Calculated properties

Rh4Sc5La(110) surface [P4/mmm], 9.1 Å film by r²SCAN => work function φ 3.65 eV
D022 Al3Ta by r²SCAN+rVV10 => DOS within ~0.4 eV of E_F 0.165 states/eV per atom
FePd2Au [P4/mmm], (110) surface, 3.9 Å film by HSE (remark: doubtful: the run may have ended in a false, metastable or unconverged electronic or spin state) => highest spin magnetic moment among all atomic sites 3.501 μ_B
SrPdRuGe2 [I-4m2], (100) surface, 4.2 Å film by HSE (remark: doubtful) => DOS within ~0.2 eV of E_F 0.426 states/eV per atom
Bi3La4Te [I4/mmm], Ge dopant on a Bi site (site 1 of 2), 1 in 12 by MS0 => DOS within ~0.4 eV of E_F 0.290 states/eV per atom
CaPt4P2 [P42/mnm], neutral Pt vacancy, 28-atom cell by LAK => DOS within ~0.4 eV of E_F 0.428 states/eV per atom
IrBa3O7(100) surface [P4/mbm], 3.9 Å film by r²SCAN => mean NN distance 2.129 Å, film thickness measured between the outermost atomic centers 2.236 Å, minimum interatomic distance 1.847 Å
Ga2IrBa [P6_3/mmc] by r²SCAN => cell parameter a 4.307 Å, cell length c 11.81 Å
BiAgMg [P4/nmm], Ge dopant on a Bi site, 1 in 8 by MS0 (remark: doubtful: it includes the strain energy of another functional's geometry) => substitution energy E_sub 0.20 eV
SrB2S4 [R-3], As substituting for S (2-fold site), 1 in 24 by GGA-PBEsol => substitution energy E_sub 2.72 eV
Zn3Mg3S4Te2 [P3m1], neutral vacancy on the Te sublattice (next to 4 Mg), 36-atom cell by HSE => calculated largest energy gap near the Fermi level 1.064 eV, calculated HOMO-LUMO gap 1.064 eV
Hf3ScN2 [P-3m1], neutral vacancy on the N sublattice (next to 4 Hf and 2 Sc), 36-atom cell by HSE => DOS within ~0.4 eV of E_F 0.492 states/eV per atom